We ran DD-r2SCANH with spin-orbit coupling on monoclinic O4PSb (#11) and found that its smallest vertical gap relative to the band gap Eg, both from DD-r2SCANH is 0.39 eV.